Computed values

Q: What does DD-PBE0 give for lanthanum yttrium oxide in R-3 (under biaxial strain of +1.5% in the (11-20) plane, other dimensions fixed)?
A: The calculated smallest direct gap is 6.596 eV.

Q: What does GLLB-SC give for MgHgCd2Te4 in Cm?
A: The calculated smallest direct gap is 1.180 eV.

Task: estimate the GW (G0W0@r2SCAN) result for CsAuSe2 in P4/mbm (at 2 GPa).
Answer: calculated smallest direct gap 2.514 eV

Task: estimate the HSE06 hybrid DFT result for Mg4CdS3Te2 in Imm2.
Answer: calculated smallest direct gap 2.458 eV